DFT results

M08-HX predicts that Cd4Hg2STe5 (space group P3m1, No. 156) (under biaxial strain of +2% in the (0001) plane) has a computed band-gap energy of 2.6 eV.
r²SCAN predicts that As2BaTi (space group P6_3/mmc, No. 194) ((0001) biaxial strain, ε∥ = +3.6%, ε⊥ = 0) has a computed band-gap energy of 0.0 eV.
HSE predicts that AsB2P (space group P-4m2, No. 115) has a computed band-gap energy of 1.8 eV.
HSE12s predicts that PtSSe (space group P2/m, No. 10) has a computed band-gap energy of 0.9 eV.
HSE predicts that CuGaMg2Se4 (space group I-42m, No. 121) (+1.6% strain applied along the [110] axis) has a computed band-gap energy of 2.2 eV.
GGA-PBEsol gives Al4Nb2Sc (space group I4/mmm, No. 139) a computed band-gap energy of 0.0 eV.
r²SCAN gives As3Ba3In2P (space group C2, No. 5) (at 2 gigapascals) a computed band-gap energy of 1.3 eV.
HSE predicts that Mo5Pt3 (space group Cmmm) has a computed band-gap energy of 0.0 eV.